Relaxed structures from a DFT study of interstitial O at the (110) twin boundary in MnP-type NiSi

They can include metastable forms and reference structures, such as a clean host or a free molecule. Learned potentials proposed many of the starting structures, and made any amorphous part.

A slab (72 Ni, 1 O and 72 Si atoms), relaxed in r2SCAN with the first 24 atoms held:
145
Lattice="5.5689 6.1081 0 -5.5689 6.1081 0 0 0 37.12" pbc="T T F"
Si -1.821 2.359 17.306
Si -1.821 8.467 17.306
Ni 0.339 1.717 17.931
Ni -2.386 4.613 17.909
Ni 3.183 4.613 17.909
Ni 0.339 7.825 17.931
Si 1.032 3.9 18.268
Si 1.032 10.008 18.268
Si -3.737 6.305 18.835
Si 1.832 6.305 18.835
Ni -0.304 5.476 19.248
Ni -3.089 8.527 19.225
Ni 2.48 8.527 19.225
Ni -0.304 11.584 19.248
Si -0.96 3.261 19.644
Si -0.96 9.369 19.644
Si -1.754 6.962 20.218
Si 3.815 6.962 20.218
Ni -2.452 4.786 20.535
Ni 3.117 4.786 20.535
Ni 0.395 1.574 20.56
Ni 0.395 7.682 20.56
Si -4.607 5.432 21.175
Si 0.962 5.431 21.175
Si -1.678 5.714 6.49
Si 3.891 5.715 6.491
Ni 0.267 0.665 6.888
Ni -2.466 3.627 6.942
Ni 3.103 3.627 6.942
Ni 0.267 6.773 6.888
Si 0.972 2.782 7.088
Si 0.973 8.89 7.088
Si -3.854 5.218 7.542
Si 1.714 5.218 7.542
Ni -3.097 7.355 8.02
Ni 2.473 7.355 8.02
Ni -0.347 4.447 8.071
Ni -0.347 10.555 8.071
Si -0.966 6.739 8.691
Si 4.603 6.739 8.691
Si -1.859 2.968 8.977
Si -1.859 9.076 8.977
Ni 0.361 2.3 9.463
Ni -2.452 5.243 9.475
Ni 3.117 5.243 9.475
Ni 0.361 8.407 9.463
Si 0.935 4.535 9.973
Si 0.935 10.643 9.973
Si -3.68 6.992 10.335
Si 1.889 6.992 10.335
Ni 2.45 3.129 10.917
Ni -0.332 6.24 10.872
Ni 5.237 6.24 10.872
Ni 2.45 9.237 10.917
Si -0.926 2.393 11.378
Si -0.926 8.502 11.378
Si -1.857 4.843 11.763
Si 3.712 4.843 11.763
Ni 0.348 4.103 12.25
Ni -2.437 7.094 12.316
Ni 3.132 7.094 12.316
Ni 0.348 10.211 12.251
Si -4.626 6.369 12.77
Si 0.943 6.369 12.769
Si 1.857 2.697 13.176
Si 1.857 8.805 13.176
Ni -0.328 1.973 13.664
Ni -3.115 4.957 13.698
Ni 2.454 4.958 13.698
Ni -0.328 8.081 13.664
Si -0.923 4.231 14.15
Si -0.923 10.34 14.151
Si -1.835 6.657 14.596
Si 3.734 6.657 14.597
Ni -5.215 5.936 15.036
Ni 0.354 5.935 15.036
Ni -2.43 2.81 15.075
Ni -2.43 8.918 15.074
Si 0.942 2.056 15.608
Si 0.942 8.163 15.608
Si -3.677 4.532 15.966
Si 1.892 4.532 15.966
Ni -0.319 3.791 16.379
Ni -0.319 9.899 16.378
Ni -3.121 6.759 16.513
Ni 2.448 6.759 16.513
Si -0.886 6.076 16.999
Si 4.684 6.075 17
Si 1.9 3.036 21.465
Si 1.895 9.143 21.46
Ni -0.341 3.722 21.951
Ni -0.341 9.83 21.954
Ni -3.106 6.863 22.112
Ni 2.465 6.859 22.124
Si -0.888 1.494 22.513
Si -0.895 7.601 22.505
Si -1.839 5.129 22.861
Si 3.738 5.129 22.858
Ni -2.432 2.907 23.416
Ni -5.212 5.89 23.418
Ni 0.349 5.885 23.406
Ni -2.432 9.012 23.433
Si 0.959 3.624 23.851
Si 0.959 9.735 23.852
Si -3.695 7.312 24.353
Si 1.854 7.322 24.359
Ni -0.335 8.063 24.748
Ni -0.317 1.934 24.767
Ni -3.114 5.053 24.795
Ni 2.452 5.067 24.77
Si -0.927 5.818 25.321
Si 4.636 5.808 25.332
Si -1.851 3.329 25.648
Si -1.854 9.474 25.699
Ni 0.345 4.079 26.096
Ni 0.34 10.199 26.115
Ni -2.403 7.225 26.249
Ni 3.119 7.178 26.28
Si 0.965 1.859 26.725
Si 0.885 7.952 26.72
Si 1.777 5.505 27.023
Si -3.747 5.544 27.056
Ni 2.414 9.428 27.506
Ni -0.346 6.223 27.635
Ni 5.287 6.247 27.58
Ni 2.481 3.287 27.667
Si -0.992 4.015 27.993
Si -0.911 10.069 28.083
Si 3.794 7.773 28.461
Si -1.801 7.673 28.579
Ni 3.146 5.556 28.768
Ni 0.393 2.441 28.916
Ni -2.485 5.482 28.917
Ni 0.424 8.416 28.966
Si 0.951 6.268 29.599
Si -4.117 6.776 29.605
Ni 0.58 10.808 29.64
Si -3.162 3.544 29.935
Si 1.794 3.961 29.865
Ni -0.381 4.557 30.08
Ni 4.895 6.72 30.282
Ni 2.593 7.539 30.305
Si 4.199 4.705 30.678
Si -1.112 2.668 30.997
O 2.928 3.729 31.113

A slab (72 Ni and 72 Si atoms), relaxed in r2SCAN with the first 24 atoms held:
144
Lattice="5.5689 6.1081 0 -5.5689 6.1081 0 0 0 37.12" pbc="T T F"
Si -1.821 2.359 17.306
Si -1.821 8.467 17.306
Ni 0.339 1.717 17.931
Ni -2.386 4.613 17.909
Ni 3.183 4.613 17.909
Ni 0.339 7.825 17.931
Si 1.032 3.9 18.268
Si 1.032 10.008 18.268
Si -3.737 6.305 18.835
Si 1.832 6.305 18.835
Ni -0.304 5.476 19.248
Ni -3.089 8.527 19.225
Ni 2.48 8.527 19.225
Ni -0.304 11.584 19.248
Si -0.96 3.261 19.644
Si -0.96 9.369 19.644
Si -1.754 6.962 20.218
Si 3.815 6.962 20.218
Ni -2.452 4.786 20.535
Ni 3.117 4.786 20.535
Ni 0.395 1.574 20.56
Ni 0.395 7.682 20.56
Si -4.607 5.432 21.175
Si 0.962 5.431 21.175
Si -1.678 5.712 6.49
Si 3.891 5.712 6.491
Ni 0.267 0.662 6.888
Ni -2.466 3.624 6.942
Ni 3.102 3.624 6.942
Ni 0.267 6.771 6.889
Si 0.972 2.78 7.088
Si 0.973 8.888 7.088
Si -3.854 5.215 7.542
Si 1.714 5.215 7.542
Ni -3.097 7.352 8.02
Ni 2.472 7.352 8.02
Ni -0.347 4.445 8.071
Ni -0.347 10.553 8.07
Si -0.967 6.736 8.691
Si 4.603 6.736 8.692
Si -1.86 2.965 8.978
Si -1.86 9.074 8.978
Ni 0.361 2.297 9.464
Ni -2.452 5.24 9.476
Ni 3.117 5.241 9.475
Ni 0.361 8.405 9.463
Si 0.935 4.533 9.973
Si 0.935 10.641 9.973
Si -3.68 6.99 10.336
Si 1.889 6.99 10.335
Ni 2.45 3.127 10.918
Ni -0.332 6.238 10.872
Ni 5.237 6.238 10.873
Ni 2.45 9.235 10.918
Si -0.926 2.391 11.379
Si -0.926 8.5 11.378
Si -1.858 4.841 11.763
Si 3.712 4.841 11.763
Ni 0.348 4.101 12.251
Ni -2.438 7.092 12.316
Ni 3.131 7.092 12.316
Ni 0.348 10.21 12.251
Si -4.627 6.368 12.77
Si 0.942 6.367 12.77
Si 1.857 2.695 13.176
Si 1.856 8.804 13.177
Ni -0.329 1.972 13.664
Ni -3.115 4.956 13.699
Ni 2.454 4.956 13.697
Ni -0.329 8.08 13.664
Si -0.923 4.23 14.151
Si -0.923 10.339 14.151
Si -1.835 6.656 14.596
Si 3.733 6.656 14.597
Ni -5.216 5.936 15.037
Ni 0.354 5.935 15.036
Ni -2.431 2.81 15.075
Ni -2.43 8.918 15.074
Si 0.942 2.055 15.608
Si 0.941 8.163 15.608
Si -3.678 4.532 15.966
Si 1.892 4.532 15.966
Ni -0.319 3.791 16.379
Ni -0.319 9.899 16.379
Ni -3.121 6.759 16.513
Ni 2.447 6.759 16.515
Si -0.886 6.076 16.999
Si 4.683 6.076 17
Si 1.891 3.037 21.459
Si 1.904 9.14 21.471
Ni -0.348 3.726 21.951
Ni -0.333 9.825 21.956
Ni -3.106 6.86 22.104
Ni 2.468 6.856 22.131
Si -0.889 1.501 22.517
Si -0.891 7.598 22.504
Si 3.743 5.125 22.846
Si -1.842 5.131 22.865
Ni -2.43 2.907 23.439
Ni -5.216 5.886 23.414
Ni 0.353 5.888 23.409
Ni -2.434 9.009 23.412
Si 0.947 3.613 23.85
Si 0.97 9.738 23.862
Si -3.716 7.322 24.332
Si 1.87 7.321 24.372
Ni 2.452 5.067 24.748
Ni -0.342 1.931 24.784
Ni -3.116 5.074 24.803
Ni -0.32 8.051 24.751
Si -0.951 5.807 25.3
Si 4.634 5.806 25.328
Si -1.838 9.467 25.646
Si -1.886 3.335 25.717
Ni 0.314 4.077 26.087
Ni 0.384 10.227 26.114
Ni -2.433 7.216 26.224
Ni 3.134 7.185 26.312
Si 0.945 1.854 26.712
Si 0.91 7.98 26.73
Si 1.751 5.498 26.982
Si -3.681 5.508 27.147
Ni 2.459 3.285 27.537
Ni -0.375 6.239 27.583
Ni 5.314 6.248 27.598
Ni 2.455 9.378 27.663
Si -0.937 10.08 27.977
Si -0.922 4.035 28.052
Si -1.85 7.665 28.496
Si 3.862 7.741 28.536
Ni 3.174 5.565 28.64
Ni 0.4 2.363 28.926
Ni 0.275 8.407 28.901
Ni -2.497 5.396 29.098
Si 1.058 6.263 29.451
Si -4.64 6.282 29.674
Si 2.037 3.936 29.906
Si 1.51 9.963 29.953
Ni -0.122 4.573 30.091
Ni -0.575 10.772 30.095
Ni 2.38 7.838 30.194
Ni -3.154 7.853 30.177
Si -1.774 3.333 30.554
Si 3.335 5.941 30.965
